| compound | space group | system | functional | remark | Sb self-force constant along the softest principal axis [eV/Å²] | intermediate principal value of the onsite force-constant tensor Φii of the antimony atom [eV/Å²] | on-site force constant of Sb along the stiffest direction [eV/Å²] |
|---|---|---|---|---|---|---|---|
| Ga1 In1 O4 Zn1 | R3m | Sb_In, ordered structure, +2 charge state | r²SCAN | - | 25.7 | 36.6 | 36.6 |
| 4H-SiC | - | Sb_C, 4H, hexagonal C site, charge state +1 | GGA-PBEsol | from a small supercell, whose images affect the defect strongly | 26.1 | 26.6 | 26.6 |
| bixbyite In₂O₃ | - | Sb_In, In position of site symmetry S₆, defect charge +2 | HSE | - | 28.2 | 38.5 | 38.5 |
| c-BP | - | Sb_B, q = +1, spin S = 1/2 | r²SCAN | - | 21.8 | 22.0 | 22.0 |